Crystal; Symmetry; Method; Remark; Mg2CdPCl3–Mg2CdPI3 mixing energy (P4/mmm endmembers as reference) [meV atom⁻¹]
Cd2Mg4P2I5Cl; I4/mmm, tetragonal; PBE; doubtful: the cell and its end members may not have kept one structure; 23.61